First-principles data

With N12, we obtain for the Zn-Co-Ga compound ZnCo$_{2}$Ga in Fm$\bar{3}$m a V/N of 11.4 Å³/atom. With PBEsol+D3(BJ), we obtain for BaCd$_{3}$S$_{4}$ (barium cadmium sulfide) in P4/mmm (at 2 GPa) a density of states within about 0.2 eV of the Fermi energy of 0.225 states/eV per atom. With SCAN+rVV10, we obtain for the Zr-Ta-Ru compound ZrTaRu$_{2}$ in P4/mmm a V/N of 16.3 Å³/atom. Calculations on ordered GaP$_{0.5}$Sb$_{0.5}$ in Cm with r2SCAN+D3(BJ) yield a theoretical band-gap energy of 0.71 eV. With PET-OMAD-S (machine-learned potential), we obtain for LuInTe2 in R3m a G$_{H}$ of 14.60 GPa, a VRH-averaged elastic modulus E of 37.57 GPa, an elastic constant C$_{11}$ of 37.13 GPa, an elastic constant C$_{12}$ of 17.65 GPa, an elastic constant C$_{13}$ of 26.40 GPa and an elastic constant C$_{33}$ of 66.18 GPa. Calculations on the Ru-Ni-Al compound Ru$_{2}$NiAl$_{3}$ in P$\bar{3}$m1 ((0001) plane strained biaxially by +1.5%) with r2SCAN meta-GGA yield a min. optical phonon freq. at Γ (imag. as negative) of 186.1 1/cm. Calculations on FrBe$_{2}$BO$_{3}$F$_{2}$ in R32 ((0001) plane strained biaxially by -1%) with r2SCAN meta-GGA yield a unit-cell parameter a of 4.419 Å, a lattice constant c of 22.28 Å, a volumetric mass density of 4.466 g cm⁻³, a ⟨d$_{NN}$⟩ of 1.626 Å, a minimum distance from Fr to its nearest neighbors of 3.021 Å and a d$_{max}$ from Fr to its first coordination shell of 3.021 Å. Calculations on orthorhombic AgCNS ((001) plane strained biaxially by -1%) with r2SCAN meta-GGA yield a d$_{max}$ from Ag to its first coordination shell of 2.188 Å and an out-of-plane strain normal to (001) of 1.596 %. Calculations on Sc$_{3}$Se$_{2}$S in Immm (uniaxial strain ∥ [001]: -1%) with r2SCAN meta-GGA yield a V/N of 19.4 Å³/atom. With HSEsol, we obtain for CdSnS$_{2}$ (cadmium tin sulfide) in P4/mmm a density of states within about 0.2 eV of the Fermi energy of 0.139 states/eV per atom. Calculations on Ba3Mg3SbAs2H3 in R3 with WC yield a conduction-band effective mass of 0.28 m0. With PET-MAD-S 1.6 (machine-learned potential), we obtain for Cs$_{2}$CaMgP$_{2}$ (cesium calcium magnesium phosphide) in P$\bar{4}$m2 a min. optical phonon freq. at Γ (imag. as negative) of 57.08 1/cm, an average κ$_{L}$ at 300 K of 1.764 W/m-K, a lattice thermal conductivity perpendicular to the c axis at 300 K of 2.135 W/m-K, a κ$_{ph}$ ∥ c at 300 K of 1.023 W/m-K and an average κ$_{L}$ at 300 K (isotopically pure) of 1.778 W/m-K.